Within PBE, ZrMn₄Al₈ [I4/mmm, #139] is found to have a density of 4.723 g/cm³, a mean distance to the nearest neighbour of 2.559 Å, a lattice constant a of 8.694 Å, a lattice constant c of 4.901 Å and a mean distance from the Zr site to its 20 nearest neighbours of 3.145 Å.
Te₃MoO₁₂ [P4/mmm, #123] was studied in PET-OMat-S (machine-learned potential), where its lowest optical phonon at the zone centre (negative if imaginary) equals -200.1 cm⁻¹.